First-principles data

formula & symmetry & case & theory & hole density-of-states effective mass (HSE06) [m_0] \\
\hline
lead iodide (PbI2) & #227 & carriers: holes & HSE06 with spin-orbit coupling where it matters, at 300 K & 10.82 \\